Computed values

* triclinic C23H11F5Se2S2 (P-1): rVV10 (remark: doubtful) directionally averaged hole effective mass (harmonic mean) 4.918 m0
* cubic MgSc2S4 (Fd-3m), uniaxially strained by -1.5% along [001]: PBEsol lowest optical phonon frequency at Γ (imaginary shown as negative) 84.04 cm^-1, ε∞ (isotropic average) 6.627, orientationally averaged refractive index in the long-wavelength limit 2.574
* tetragonal Zr5Mo2 (I4/mmm): r2SCAN+rVV10 density of states within about 0.2 eV of the Fermi energy 1.101 states/eV per atom
* Ba2ZnSeO6 (R-3m): HSE06 atomic volume 13.2 A^3/atom
* monoclinic Cu2ZnSiSSe3 (Cc): HSE06 E_rel (reference: Cm ordering, 67% unlike pairs) 1.601 meV per atom
* tetragonal TaMnRu6 (P4/mmm): MACE-MPA-0 (machine-learned potential) c44 155.3 GPa, VRH Poisson's ratio 0.301, polycrystalline longitudinal sound velocity 5.894 km/s, speed of sound (shear waves, polycrystal) 3.144 km/s, θD from elastic constants 429.5 K
* monoclinic RuCuAl4 (C2/m), uniaxially strained by +3% along [100]: PBEsol atomic volume 14.0 A^3/atom
* Y3Zn2Ga (P-3m1), +2.4% biaxial strain in the (0001) plane: LDA density of states within about 0.2 eV of the Fermi energy 0.941 states/eV per atom
* monoclinic In2Ga3P5 (Cm), uniaxially strained by +2.4% along [010]: vdW-DF-cx computed Eg^dir 1.114 eV; vs lab value: Ga0.6In0.4P (alloy, F-43m): optical gap 1.85 eV (continuous film 3-3.5 nm thick on GaP(111), ion-implanted and annealed, light absorption edge extrapolation)
* tetragonal SnGeSi4N8 (I-4): HSE06 θD from elastic constants 782.8 K
* trigonal Fe2Co (P-3m1), -2.4% (0001) biaxial strain: HSE06 density of states within about 0.2 eV of the Fermi energy 0.242 states/eV per atom, near-EF spin polarization -22.59 %, largest local spin magnetic moment μ_spin 2.976 Bohr magnetons
* orthorhombic In5N2Sb3 (Immm): r2SCAN (remark: doubtful: the cells may differ in a second way, such as a distortion that only some of them made, so their differences needn't come from the stated change) atomic volume 23.1 A^3/atom
* SrPbHgO2Cl2 (Cm): PBEsol isotropic shear modulus μ (Hill approximation) 15.38 GPa, Young's modulus (Voigt–Reuss–Hill average) 41.27 GPa, VRH Poisson's ratio 0.342, polycrystalline longitudinal sound velocity 3.109 km/s, speed of sound (shear waves, polycrystal) 1.523 km/s
* orthorhombic ZrTaAu8 (Cmmm): PBEsol density of states within about 0.2 eV of the Fermi energy 0.490 states/eV per atom
* tetragonal BaRu2SiP (I4mm): LDA density of states within about 0.2 eV of the Fermi energy 0.389 states/eV per atom
* tetragonal Ag2CuInS4 (I-42m): PET-OMat-S (machine-learned potential) lowest optical phonon frequency at Γ (imaginary shown as negative) 57.58 cm^-1